DFT results

1. ZrY (space group Pmmn): r²SCAN states at the Fermi level 1.11 per eV per atom
2. ZnPt9Ti2 (space group P4/mmm): r²SCAN states at the Fermi level 0.54 per eV per atom
3. Rh2Y3 (space group I4/mcm): r²SCAN states at the Fermi level 0.58 per eV per atom
4. Ga2MnV (space group P4/mmm): r²SCAN states at the Fermi level 0.50 per eV per atom
5. Sc2S (space group P63/mmc): r²SCAN states at the Fermi level 0.67 per eV per atom
6. TiZr3N (space group C2/m): r²SCAN states at the Fermi level 0.72 per eV per atom
7. AlCu2Pd6 (space group Fmmm): r²SCAN states at the Fermi level 0.39 per eV per atom
8. Y2Fe3CoSi4 (space group P-4m2): r²SCAN states at the Fermi level 0.49 per eV per atom
9. Y5Ru4Pd (space group P4/mmm): r²SCAN states at the Fermi level 0.49 per eV per atom
10. PdV2C (space group P63/mmc): r²SCAN states at the Fermi level 0.75 per eV per atom
11. PdRh2Te6 (space group P-31m): r²SCAN+rVV10 states at the Fermi level 0.40 per eV per atom
12. In2Cd2PtRhLi2 (space group P-4m2): r²SCAN states at the Fermi level 0.33 per eV per atom
13. Rh3TbB2 (space group P6/mmm): r²SCAN states at the Fermi level 0.36 per eV per atom
14. CrW7 (space group R-3m): r²SCAN states at the Fermi level 0.42 per eV per atom
15. Pd7Y3Ge4 (space group C2/m): r²SCAN states at the Fermi level 0.49 per eV per atom
16. FeBiLaCaO6 (space group Pc): r²SCAN+U states at the Fermi level 0.065 per eV per atom
17. NbHf2Si2 (space group P4/mbm): r²SCAN states at the Fermi level 0.34 per eV per atom
18. Cu2UBa2As4 (space group C2/m): r²SCAN+rVV10 states at the Fermi level 0.58 per eV per atom
19. ScHf2Zn2 (space group Cmcm): r²SCAN states at the Fermi level 0.56 per eV per atom
20. TmMn6Ge6 (space group P6/mmm): r²SCAN states at the Fermi level 0.24 per eV per atom
21. Zn5CuLa6 (space group Immm): r²SCAN states at the Fermi level 0.92 per eV per atom
22. ZnMgYLa (space group F-43m): r²SCAN states at the Fermi level 1.10 per eV per atom
23. Zn15Au (space group P-6m2): r²SCAN states at the Fermi level 0.16 per eV per atom
24. BaZn2SnGe (space group I4mm): r²SCAN states at the Fermi level 0.18 per eV per atom